First-principles data

formula & space group & case & method & remark & result \\
\hline
F-decorated N dangling bond with two Si neighbours near the interface of Si3N4 on the polar surfaces of Al0.25Ga0.75N & - & depth 1.8 Å in a-Si3N4 from interface 2 with the N face (000-1) of Al0.25Ga0.75N & TASK & one site in one model; a lower structure may be missing; the passivant doesn't stay bonded at the defect; the defect moves or rebonds away from this site; a nearby site is lower; a lower state of another sort isn't counted; the same calculation in HSE06 missed its lab check & transition level above valence band of Al0.25Ga0.75N (0/-2) 1.24 eV \\
amorphous In-Zn oxide (In:Zn = 2:1) & - & O atom (bonded to 1 In and 3 Zn; 3.76 Å from the defect) at an O vacancy holding one H (charge +1; as H on metal; the missing O was bonded to 3 In and 1 Zn; nearest metals In at 2.0 Å, Zn at 2.2 Å, In at 2.2 Å, In at 2.7 Å and Zn at 3.3 Å) & r2SCAN meta-GGA & not checked against measurements; a learned potential made the glass; without the cell's charged background, about 0.2 eV higher per unit of positive charge; with the core hole its sign may differ & initial-state O 1s binding-energy shift (relative to its element's mean in the defect-free film) 0.29 eV; initial-state O 1s binding-energy shift (relative to the same atom without the defect) -0.18 eV \\
a free-standing (110) film of 10 cation layers cut from rock salt (Fm-3m) GaN & - & 2×2 cell, with 3 H2O taken up on each face per 50 Å² cell & r²SCAN+rVV10 & not checked against measurements; the film's outer layers changed phase & mean cation Bader charge in cation layer 1 (counted from the surface, mean of both faces) 1.72 e; mean cation Bader charge in cation layer 2 (counted from the surface, mean of both faces) 1.67 e; mean cation Bader charge in cation layer 3 (counted from the surface, mean of both faces) 1.73 e; mean cation Bader charge in cation layer 4 (counted from the surface, mean of both faces) 1.73 e; mean cation Bader charge in cation layer 5 (counted from the surface, mean of both faces) 1.73 e \\
C-type Y2O3 & - & defect pair of germanium incorporated on the yttrium sublattice and germanium incorporated on the yttrium sublattice, charge -1, spin 1/2, on the Y site with 6 O at a mean 2.28 Å and the Y site with 6 O at a mean 2.28 Å, about C1 symmetry, nucleus: O with 1 Ge at 1.84 Å and 3 Y at 2.35 to 2.44 Å, 1.84 Å from the atom with the most spin & HSE06 hybrid DFT & this charge is never the stable one & net p spin on the atom (in its PAW sphere) 0.066 electrons \\
HfO2(-111) (monoclinic, fluorinated surface, 18.3 F/nm²) & - & reaction Hf* + 4 F* + CH3OH(g) → Hf vacancy + HfF3(OCH3)(g) + HF(g) at a top Hf atom (originally bonded to 6 F; already out on the surface, 6.3 Å from its lattice site), on a reconstructed surface, cell area 1.31 nm² & HSE06-D3(BJ)//r²SCAN+rVV10 & r2SCAN+rVV10 missed its lab check on which materials etch; the surface has many rebuilt forms, and lower ones may exist; the surface is metastable, as it has a lower form & overall reaction energy per atom removed 2.78 eV \\
Co & Fm-3m & in tension along [100], other stresses relaxed & DFT (PBEsol) & past the first instability in PBEsol & lowest phonon frequency (over a small supercell's wavevectors without the translations, negative if imaginary, at 15% tensile strain) -1.58 THz; lowest phonon frequency (over a small supercell's wavevectors without the translations, negative if imaginary, at 17.5% tensile strain) -2.38 THz; lowest phonon frequency (over a small supercell's wavevectors without the translations, negative if imaginary, at 27.5% tensile strain) -4.08 THz \\
the reaction CH3NH2* → CH3* + NH2* on Al/Cu-terminated θ-CuAl2(101) & - & - & harmonic transition-state theory on optB88-vdW//rev-vdW-DF2 & the same calculation in rev-vdW-DF2 missed its lab check on barriers & log10 of the forward rate constant in s⁻¹ (200 °C) -3.5; log10 of the forward rate constant in s⁻¹ (300 °C) -0.6; log10 of the forward rate constant in s⁻¹ (400 °C) 1.4; log10 of the backward rate constant in s⁻¹ (300 °C, per site at unit coverages) -8.3; log10 of the reaction probability per collision from the gas (300 °C) -8.3 \\
Ti(CH3)Cl2 adsorbed on N/Ti-terminated TiN(100) & - & - & rev-vdW-DF2 & - & net Bader charge on the adsorbate -0.26 e; work function change on adsorption (one adsorbate per 1.07 nm²) 0.47 eV; highest harmonic wavenumber of the adsorbate 2977 cm-1 \\
hydroxylated α-cristobalite SiO2(101) (single silanols, 4.9 OH/nm²) & - & O atom (in C6H13O3V; bonded to C and V) of the adsorbed product of the step O-VO(OiPr)2* + H → O-VO(OiPr)(OCMe2)* + H2 (earlier: VO(OiPr)3 binds at O-H and loses OiPr as iPrOH), adsorbate coverage of 0.61 per nm² & r²SCAN ΔSCF on r²SCAN+rVV10 geometries & not checked against measurements; the product may have lower forms; less sure, as electrons probably drifted into a level that the hole pulls down & core-level O 1s binding-energy shift (relative to O bonded to C and V in gaseous VO(OiPr)3) 1.37 eV; final-state (screening) part of the O 1s shift (relative to O bonded to C and V in gaseous VO(OiPr)3) -0.19 eV \\
Ge(110) terminated with 1 ML H (one per top Ge atom) and carrying an extra 4.4 H/nm² & - & removal of one surface atom as GeH2(g), 1.36 nm² supercell & rev-vdW-DF2//r²SCAN+rVV10 & not checked against measurements; a rebuilt layer, which a real surface needn't reach; an upper bound & removal energy (at the easiest site found, with any ligands taken from the surface) 2.01 eV \\
hydroxylated α-Al2O3(0001), with 15.3 bridging OH per nm² & - & band of the Al-O stretch of OH bonded to two Al (the higher in wavenumber of 2 such; 3 modes per cell) at the reacting site after the step O-H* + Hf(MeCp)2Me(OMe) → O-Hf(MeCp)2(OMe)* + CH4, 1.4 nm² cell & DFT (PBEsol) & such values missed their lab check in r2SCAN+rVV10; the product may have lower forms & harmonic wavenumber (intensity-weighted mean) 696 cm-1 \\
β-Si3N4 & P63/m & C on N's site next to Si on N's site, charge -1, spin 1/2, on the N site with 3 Si at a mean 1.73 Å and the N site with 3 Si at a mean 1.73 Å, about C1 symmetry, nucleus: N with 3 Si at 1.71 to 1.75 Å, 1.75 Å from the atom with the most spin & PBEsol on HSE06 geometries & this charge is never the stable one & isotropic ¹⁴N hyperfine coupling a 44.4 MHz; axial ¹⁴N hyperfine coupling b (A∥ = a + 2b) 1.83 MHz; quadrupole coupling eQVzz/h of ¹⁴N -1.88 MHz; net spin on the atom (in its Voronoi cell) 0.052 electrons \\
molybdenite (MoS2) & P63/mmc & defect pair of chlorine incorporated on the sulfur sublattice and nitrogen incorporated on the sulfur sublattice, 2H polytype, at the measured lattice, charge 0, atom: Mo with 1 N at 2.00 Å, 4 S at 2.40 Å and 1 Cl at 2.52 Å, 2.0 Å from the defect & r2SCAN meta-GGA & - & Bader charge of Mo (ground state) 1.42 e; change in the Bader charge of Mo (from the perfect crystal) 0.16 e \\
amorphous ternary oxide containing gallium and zinc in a mole ratio of 1 to 1 & - & O atom (bonded to 2 Ga and 2 Zn at 1.89 to 2.22 Å), defect-free, melt-quenched sample 8 & r2SCAN meta-GGA & such values missed their lab check; a learned potential made the glass & quadrupole coupling C_Q of ¹⁷O 2.90 MHz; field-gradient asymmetry η 0.84 \\
the reaction Ru(tmm)(CO)3(g) + 6 O2(g) → Ru(s) + 5 CO2(g) + 2 CO(g) + 3 H2O(g) & - & tmm: trimethylenemethane & rev-vdW-DF2 & this method missed its lab check, putting depositions too far uphill & electronic reaction energy -23.96 eV; reaction free energy with each gas at 1 bar (200 °C) -25.73 eV; reaction free energy with each gas at 1 bar (300 °C) -26.12 eV; reaction free energy with each gas at 1 bar (400 °C) -26.50 eV \\
Al3 Pd2 & P-3m1 & rearranged defect that replaces one Al with C & RPBE + defect scattering theory & not checked against measurements; less reliable, as a host atom has left its site & residual resistivity in the dilute limit (averaged over directions) 38.3 μΩ cm per at.% \\
amorphous ternary oxide containing indium and gallium in a mole ratio of 3 to 1 & - & O atom (bonded to 3 In; to 4 In without the defect; 3.99 Å from the defect) at interstitial H (charge -1; as a hydroxyl; nearest metals In at 2.5 Å, In at 2.5 Å, In at 2.6 Å, In at 2.8 Å and In at 3.2 Å) & r2SCAN meta-GGA & not checked against measurements; a learned potential made the glass; metals trap two of the electrons, and in HSE06 such forms are almost never as stable as charge +1; includes a lasting rearrangement of the glass; without the cell's charged background, about 0.2 eV higher per unit of positive charge; with the core hole its sign may differ & initial-state O 1s binding-energy shift (relative to its element's mean in the defect-free film) 0.08 eV; initial-state O 1s binding-energy shift (relative to the same atom without the defect) -0.28 eV \\
InAl3P4 & P-43m & Er on Al's site, an ordered alloy & r2SCAN meta-GGA & - & Bader charge of the Er atom (defect charge 0) 1.76 e \\
otherwise clean GaN(10-10), with one Sc atom in the nearest like top site that isn't bonded to the site & - & reaction CH3* + H* → CH4(g) (recombinative desorption) at two bonded surface atoms (Ga-CH3 and N-H), 1.32 nm² cell & RPBE//r²SCAN+rVV10 & not checked against measurements & reaction energy (to the separated products) 1.10 eV; reaction energy (to the adsorbed products, before desorption) 1.00 eV; desorption energy of the gaseous product 0.10 eV \\
Si2 Ta1 & P6222 & vacancy-mediated chromium diffusion, occupying the Ta lattice site, associated with a missing Ta atom & r2SCAN meta-GGA & not checked against measurements; an upper bound; a lower path may be missing; activation energies built on it missed their lab check & migration barrier (along [010]) 5.62 eV; upper bound on the migration barrier (in all three dimensions) 5.79 eV; top of the highest hop in which the guest moves (above the lowest guest-vacancy pair) 5.57 eV \\
hydroxylated m-HfO2(-111) surface (OH coverage: 2.3 nm⁻² terminal, 2.3 nm⁻² bridging) & - & band of the O-H stretch of hydrogen-bonded OH bonded to two Hf (the higher in wavenumber of 2 such; one mode per cell) at the reacting site before the step O-H* + O-MoO2Cl* → (O)2MoO2* + HCl (earlier: MoO2Cl2 binds at O-H and loses Cl as HCl), 1.3 nm² surface cell & DFT (PBEsol) & such values missed their lab check in r2SCAN+rVV10; other bonds also changed, which the equation doesn't show & harmonic wavenumber 3496 cm-1 \\
rutile TiO2 & P42/mnm & osmium incorporated on the titanium sublattice, μ_tot(q = +2) = 2 μB, μ_tot(q = +1) = 3 μB & HISS & depends on the cell's size & mass-weighted displacement ΔQ between the charge states (+2/+1) 1.73 amu^½ Å; largest displacement of an atom between the charge states (+2/+1) 0.09 Å \\
F-43m phase of GaP with Be-for-Ga substitution at 6.25% of the Ga positions (doping level 1.5×10²¹ cm⁻³) & - & periodic charge-neutral doping, pristine r2SCAN lattice constants, SOC not included & TASK on r²SCAN geometries & not checked against measurements & band velocity relative to the undoped band's (corrected for the array's band folding, at the Fermi surface) 0.98; spectral weight kept by the unfolded band (at the Fermi surface) 97 %; share of the band on Be (at the Fermi surface) 1.5 %; share of the band on the replaced atom before doping (at the Fermi surface) 1.7 % \\
adsorbate cyclo[CCCHCHCH] on a Ti5Si3(0001) slab with Si and Ti both in the terminating layer & - & - & RPBE//rev-vdW-DF2 & the same calculation in rev-vdW-DF2 missed its lab check; the program warned about an electronic state & formation energy (against CH4(g) and H2(g)) 5.67 eV \\
HCl-modified (0.9 nm⁻²) reconstructed a-InGaZnO4 surface with OH & - & recoil ejection of InCl from the surface, InCl launched as a whole along the outward normal, its In having 5 bonds to surface O and lying 1.94 Å below the outermost atom, 1.16 nm² surface cell, T = 0 K & PBEsol on r²SCAN geometries & not checked against measurements; a learned potential made the glass & frozen-atom removal energy (to take neutral InCl far away with every atom frozen) 7.74 eV \\
pristine Mo(110) slab & - & band of the symmetric stretch of H bonded to Mo and Si (mixed with the antisymmetric stretch of H bonded to Mo and Si; 2 modes per cell) at the reacting site before the step Cl* + SiH3* → SiH3Cl (earlier: SiH3Cl dissociates at its bond to Cl), 1.1 nm² surface cell & rev-vdW-DF2 & not checked against measurements & infrared intensity (per cell, field normal to the surface) 20 km/mol \\
gas-phase proton-transfer reaction SiCl3F + HCl → SiCl4 + HF & - & - & transition-state theory with Eckart tunneling on ωB97M-V//ωB97X-D3(BJ) & this method missed its lab check on rates & log10 of the reaction probability per collision (100 °C, high-pressure limit) -28.2; log10 of the reaction probability per collision (200 °C, high-pressure limit) -23.1; log10 of the reaction probability per collision (300 °C, high-pressure limit) -19.7; log10 of the reaction probability per collision (400 °C, high-pressure limit) -17.3 \\
bare Pt(111) & - & ordered monolayer of the alkyne C10H18 (R-C≡CH → RCC* + ½ H2, R = octyl), 3.75 molecules per nm², 1 per cell & BEEF-vdW on rev-vdW-DF2 geometries & not checked against measurements & reaction energy per molecule (from the uncoated surface and the gas, negative if favourable) -1.22 eV; work function of the uncoated surface 5.92 eV \\
H-decorated V_N near the interface between HfO2 and GaN(0001) & - & 1.5 Å inside GaN from interface 1, HfO2/GaN on the (0001) Ga face & HSE06 hybrid DFT & one site in one model; the passivant doesn't stay bonded at the defect; its depth differs with its charge & net spin moment (charge state +4) 0.00 μB; length of the H atom's shortest bond, to O (charge state +4) 1.020 Å; intrinsic atomic orbital (IAO) charge of the H atom (charge state +4) 0.37 e \\
gas-phase dissociation LaH(tBu)2⁺ → La(tBu)2⁺ + H & - & - & ωB97M-V//ωB97X-D3(BJ) & not checked against measurements & dissociation energy at 0 K 1.32 eV \\
zinc-blende GaP & F-43m & tin incorporated on the phosphorus sublattice, charge +1, spin 1, about C3v symmetry, nucleus: P with 4 Ga at 2.32 to 2.37 Å, 3.99 Å from the atom with the most spin, mean of 3 alike & HSE06 hybrid DFT & the ground state is unsure; the isotropic part lacks core polarization & isotropic ³¹P hyperfine coupling a 2.85 MHz; axial ³¹P hyperfine coupling b (A∥ = a + 2b) 5.22 MHz \\
single H substituting for one O in amorphous In–W oxide of composition In:W = 14:1 & - & E_F = E_C, with ½O2 and ½H2 as reference states & HSE06 (relaxed in HSE06) & a learned potential made the glass; not checked against measurements; single trapped electrons weren't searched, and may be lower in hybrids & standard deviation over sites of the formation energy (charge +1) 0.37 eV \\